Simulation summary

compound; system; theory; remark; Hirshfeld atomic charge of As [e]; q_Hirshfeld per Me ligand [e]; Hirshfeld charge q(OiPr) [e]; Hirshfeld spin population ρ_spin(As); Hirshfeld spin population on each methyl ligand; Hirshfeld spin population on the isopropoxide ligand
gaseous AsMe2(OiPr)⁻; doublet, anion of: isopropoxydimethylarsine; ωB97X-D3(BJ); the ion is at best metastable; -0.05; -0.17; -0.61; 0.68; 0.06; 0.21